Simulation summary

crystal, symmetry, functional, result
La3Cu2Au3, Cmcm, r2SCAN meta-GGA, average volume of lanthanum atoms by Bader partitioning 23.1 Å3; average volume of copper atoms by Bader partitioning 17.8 Å3; average volume of gold atoms by Bader partitioning 28.2 Å3
AuZn6Ga, P-1, r2SCAN meta-GGA, average volume of gold atoms by Bader partitioning 22.1 Å3; average volume of zinc atoms by Bader partitioning 14.6 Å3; average volume of gallium atoms by Bader partitioning 16.9 Å3
Hf8RhCu3, P4/mmm, r2SCAN meta-GGA, average volume of hafnium atoms by Bader partitioning 17.6 Å3; average volume of rhodium atoms by Bader partitioning 21.7 Å3; average volume of copper atoms by Bader partitioning 18.9 Å3
Rb6Au3ICl2, C2/m, r²SCAN+rVV10, average volume of rubidium atoms by Bader partitioning 29.4 Å3; average volume of gold atoms by Bader partitioning 52.1 Å3; average volume of iodine atoms by Bader partitioning 58.5 Å3; average volume of chlorine atoms by Bader partitioning 41.8 Å3
Y2PtSe, Cmcm, r2SCAN meta-GGA, average volume of yttrium atoms by Bader partitioning 15.5 Å3; average volume of platinum atoms by Bader partitioning 31.0 Å3; average volume of selenium atoms by Bader partitioning 31.4 Å3
CaCd3O4, Cmmm, r2SCAN meta-GGA, average volume of calcium atoms by Bader partitioning 11.1 Å3; average volume of cadmium atoms by Bader partitioning 14.2 Å3; average volume of oxygen atoms by Bader partitioning 12.9 Å3
SrRh2Bi2, P21/m, r2SCAN meta-GGA, average volume of strontium atoms by Bader partitioning 19.8 Å3; average volume of rhodium atoms by Bader partitioning 23.5 Å3; average volume of bismuth atoms by Bader partitioning 27.1 Å3
ScPtCuAl, F-43m, r2SCAN meta-GGA, average volume of scandium atoms by Bader partitioning 9.7 Å3; average volume of platinum atoms by Bader partitioning 27.4 Å3; average volume of copper atoms by Bader partitioning 15.8 Å3; average volume of aluminum atoms by Bader partitioning 8.6 Å3
SrPt(PO4)2, C2/m, r2SCAN meta-GGA, average volume of strontium atoms by Bader partitioning 17.6 Å3; average volume of platinum atoms by Bader partitioning 12.0 Å3; average volume of phosphorus atoms by Bader partitioning 2.9 Å3; average volume of oxygen atoms by Bader partitioning 14.5 Å3
Li2CeSe3, C2/m, r2SCAN meta-GGA, average volume of lithium atoms by Bader partitioning 4.1 Å3; average volume of cerium atoms by Bader partitioning 19.1 Å3; average volume of selenium atoms by Bader partitioning 37.1 Å3
CuGe2As3, Cc, r2SCAN meta-GGA, average volume of copper atoms by Bader partitioning 15.7 Å3; average volume of germanium atoms by Bader partitioning 19.7 Å3; average volume of arsenic atoms by Bader partitioning 25.6 Å3
CsAgTeF6, P1, r2SCAN meta-GGA, average volume of cesium atoms by Bader partitioning 35.0 Å3; average volume of silver atoms by Bader partitioning 25.4 Å3; average volume of tellurium atoms by Bader partitioning 16.1 Å3; average volume of fluorine atoms by Bader partitioning 15.9 Å3
Y6Ni2Ga, Immm, r2SCAN meta-GGA, average volume of yttrium atoms by Bader partitioning 21.6 Å3; average volume of nickel atoms by Bader partitioning 27.2 Å3; average volume of gallium atoms by Bader partitioning 39.4 Å3
Rb3Ag2PdF9, P-3m1, r2SCAN meta-GGA, average volume of rubidium atoms by Bader partitioning 24.8 Å3; average volume of silver atoms by Bader partitioning 15.4 Å3; average volume of palladium atoms by Bader partitioning 12.2 Å3; average volume of fluorine atoms by Bader partitioning 14.3 Å3
AgNb3S6, P63/mcm, r2SCAN meta-GGA, average volume of silver atoms by Bader partitioning 18.4 Å3; average volume of niobium atoms by Bader partitioning 12.9 Å3; average volume of sulfur atoms by Bader partitioning 23.6 Å3
Rb2BO3, P63/mmc, r2SCAN meta-GGA, average volume of rubidium atoms by Bader partitioning 27.2 Å3; average volume of boron atoms by Bader partitioning 1.6 Å3; average volume of oxygen atoms by Bader partitioning 20.4 Å3
Ca3FeAlZr2SiO12, I-42d, r²SCAN+U, average volume of calcium atoms by Bader partitioning 11.6 Å3; average volume of iron atoms by Bader partitioning 9.5 Å3; average volume of aluminum atoms by Bader partitioning 3.6 Å3; average volume of zirconium atoms by Bader partitioning 9.9 Å3; average volume of silicon atoms by Bader partitioning 2.8 Å3; average volume of oxygen atoms by Bader partitioning 14.7 Å3
BaYCuTeSe2, Cmcm, r²SCAN+rVV10, average volume of barium atoms by Bader partitioning 27.6 Å3; average volume of yttrium atoms by Bader partitioning 15.3 Å3; average volume of copper atoms by Bader partitioning 15.1 Å3; average volume of tellurium atoms by Bader partitioning 38.8 Å3; average volume of selenium atoms by Bader partitioning 35.7 Å3
HfTi2Rh, Immm, r2SCAN meta-GGA, average volume of hafnium atoms by Bader partitioning 17.1 Å3; average volume of titanium atoms by Bader partitioning 13.4 Å3; average volume of rhodium atoms by Bader partitioning 24.4 Å3
HfNiGa, P-62m, r2SCAN meta-GGA, average volume of hafnium atoms by Bader partitioning 13.7 Å3; average volume of nickel atoms by Bader partitioning 16.0 Å3; average volume of gallium atoms by Bader partitioning 15.8 Å3
CsAuI4, C2/c, r²SCAN+rVV10, average volume of cesium atoms by Bader partitioning 39.0 Å3; average volume of gold atoms by Bader partitioning 26.6 Å3; average volume of iodine atoms by Bader partitioning 47.3 Å3
Sn2IF3, Cmcm, r2SCAN meta-GGA, average volume of tin atoms by Bader partitioning 23.3 Å3; average volume of iodine atoms by Bader partitioning 46.5 Å3; average volume of fluorine atoms by Bader partitioning 14.7 Å3
NiRh4Pt3, I4/mmm, r2SCAN meta-GGA, average volume of nickel atoms by Bader partitioning 10.2 Å3; average volume of rhodium atoms by Bader partitioning 13.7 Å3; average volume of platinum atoms by Bader partitioning 15.8 Å3
UMoC2, Pnma, r2SCAN meta-GGA, average volume of uranium atoms by Bader partitioning 16.1 Å3; average volume of molybdenum atoms by Bader partitioning 12.7 Å3; average volume of carbon atoms by Bader partitioning 10.9 Å3